Simulation summary

| Formula | Symmetry | Method | DOS near EF (about ±0.2 eV) [states/eV per atom] |
|---|---|---|---|
| CsWBr6 (cesium hexabromotungstate(V)) | R-3m, No. 166 | r2SCAN+SOC | 1.052 |